First-principles data

We ran HSEsol on the (100) facet of tetragonal TaNb2Ge2 in P4/mbm (3.4 Å film) and found that its average DOS within approximately ±0.2 eV of the Fermi level is 0.683 states/eV per atom.
When W replacing Nb in tetragonal Zr4NbAu3 in P4/mmm (1 in 4) is calculated with DFT (r2SCAN), the substitution energy E_sub is 0.08 eV.
When Tl replacing In in orthorhombic InPb2I5 in Fmmm (1 in 4) is calculated with hybrid DFT (HSE06), the cell length a is 12.69 Å, the b-axis lattice constant is 12.70 Å, the c is 15.55 Å, the doped-site bond distance d_avg, averaged over the 10 nearest neighbours is 3.832 Å and the volumetric strain based on volume per atom is 0.353 %.
When Ge replacing In in orthorhombic Pt8In2P in Cmmm (1 in 6) is calculated with DFT (PBEsol), the substitution energy E_sub is 0.53 eV.